Simulation summary

SrPtCu4 in P-6m2
functional: HSE
remark: without LO-TO splitting
maximum zone-center phonon frequency (no LO-TO splitting): 220 cm⁻¹

L12 NbRh3, (110) biaxial strain, ε = +1.5%
functional: PET-OMat-S (machine-learned potential)
remark: without LO-TO splitting
maximum zone-center phonon frequency (no LO-TO splitting): 209 cm⁻¹

orthorhombic Pb3Pt4SiTi4 in Pmm2
functional: r²SCAN
remark: without LO-TO splitting
maximum zone-center phonon frequency (no LO-TO splitting): 326 cm⁻¹

orthorhombic IrNiPtTi in Pmmm
functional: r²SCAN
remark: without LO-TO splitting
maximum zone-center phonon frequency (no LO-TO splitting): 230 cm⁻¹

CuSnAsSe in R3m
functional: r²SCAN
remark: without LO-TO splitting
maximum zone-center phonon frequency (no LO-TO splitting): 243 cm⁻¹

hexagonal CuHfSn in P63mc, +2% strain along [1-100], no Poisson relaxation
functional: GGA-PBEsol
remark: without LO-TO splitting
maximum zone-center phonon frequency (no LO-TO splitting): 206 cm⁻¹

tetragonal InIr2Sn in P4/mmm
functional: GGA-PBEsol
remark: without LO-TO splitting
maximum zone-center phonon frequency (no LO-TO splitting): 195 cm⁻¹

hexagonal niobium(II) sulfide (NbS) in P-6m2
functional: HSE
remark: without LO-TO splitting
maximum zone-center phonon frequency (no LO-TO splitting): 382 cm⁻¹